Simulation summary

When the (11-20) surface of GaAlAs2 [P3m1] (8.0 Å film) is calculated with PBEsol, the electron affinity is 3.97 eV. When the (001) surface of PtSnSe [P213] (6.4 Å film) is calculated with PBE, the electron affinity is 4.60 eV. When the (100) surface of MgTe3 [P-421m] (7.8 Å film) is calculated with HSE06 (remark: doubtful: the cells may differ in a second way, such as a distortion that only some of them made, so their differences needn't come from the stated change), the electron affinity is 4.41 eV. When a 2D sheet of SbBiSeTe2 [R3m] (3 layers) is calculated with r2SCAN+D3(BJ) (remark: doubtful), the electron affinity is 4.38 eV. When the (11-20) surface of ZnSiN2 [R3m] (7.6 Å film) is calculated with PBE, the electron affinity is 4.25 eV. We ran HSE06@PBE on the (010) surface of Mg3Se2S [Cmc21] (10.8 Å film) and found that its electron affinity is 3.16 eV. We ran WC on the (11-20) surface of ferroelectric LiTaO3 (10.4 Å film) and found that its electron affinity is 3.26 eV. When the (100) surface of Cs3BrI2 [Cmmm] (6.3 Å film) is calculated with PBE+D3(BJ), the electron affinity is 0.75 eV. We ran PBEsol on the (110) surface of GaAlN2 [P4/mmm] (6.2 Å film) and found that its electron affinity is 3.91 eV. We ran PBEsol on the (110) surface of zinc-blende BeS (5.2 Å film) and found that its electron affinity is 4.37 eV. We ran PBEsol on the (11-20) surface of w-InN (3.6 Å film) and found that its electron affinity is 4.47 eV. Measurements on InN (P63mc) find an electron affinity of 5.7 eV. We ran LDA on the (10-10) surface of HgS [P63mc] (11.0 Å film) and found that its electron affinity is 5.18 eV. We ran LDA on the (110) surface of C [Fd-3m] (8.8 Å film, hydrogen-capped) and found that its electron affinity is 1.16 eV. When the (11-20) surface of NaLaOSe [R3m] (8.0 Å film) is calculated with PBE, the electron affinity is 2.29 eV. When a 2D sheet of W2Te3S is calculated with PBEsol (remark: doubtful), the electron affinity is 4.04 eV. When a 2D sheet of WSSe [P-3m1] (3 layers) is calculated with HSE06 (remark: doubtful), the electron affinity is 4.13 eV. When a 2D sheet of WMoS3Se [Cm] (1 layer) is calculated with PBE (remark: doubtful), the electron affinity is 4.16 eV. We ran r2SCAN on a sheet of Ge2SSe [P21/m] (2 layers) and found that its electron affinity is 3.44 eV. When a 2D sheet of BN is calculated with LDA, the electron affinity is 1.53 eV. When a 2D sheet of WMo2Re2S10 [Cm] (2 layers) is calculated with PBE (remark: doubtful), the electron affinity is 4.45 eV. We ran PBE+rVV10L on the (0001) surface of ilmenite-type MgGeO3 [R-3] (4.6 Å film) and found that its electron affinity is 1.85 eV. We ran PBE+D3(BJ) on the (010) surface of Al2GeSiO7 [Cm] (7.9 Å film) and found that its electron affinity is 4.47 eV. We ran r2SCAN on the (001) surface of rock-salt PbSe [Fm-3m] (12.3 Å film) and found that its electron affinity is 3.34 eV. Measurements on PbSe (Fm-3m) find an electron affinity of 4.2 eV. When a 2D sheet of PbF4 [I4/mmm] (3 layers) is calculated with r2SCAN+rVV10, the electron affinity is 8.47 eV. When a sheet of SiV2MoO10 [P-4] (2 layers) is calculated with vdW-DF-C09, the electron affinity is 6.57 eV. When the (010) surface of SnSi5 [Imm2] (5.9 Å film, hydrogen-capped) is calculated with r2SCAN, the electron affinity is 3.12 eV. When a 2D sheet of P-AuBr (4 layers) is calculated with MS2, the electron affinity is 3.51 eV. We ran HSE06 on a 2D sheet of InTe [R3m] (1 layer) and found that its electron affinity is 3.53 eV. We ran LDA on the (010) surface of SnGeSi4 [Imm2] (4.0 Å film, hydrogen-capped) and found that its electron affinity is 3.19 eV. When a sheet of CrSBr [Pmmn] (2 layers) is calculated with LDA, the electron affinity is 5.64 eV. When the (11-20) surface of Hg2SeTe [P3m1] (6.7 Å film) is calculated with PBEsol, the electron affinity is 4.28 eV. When the (11-20) surface of Ga2AlP2As [P3m1] (5.9 Å film) is calculated with PBEsol+D3, the electron affinity is 4.91 eV.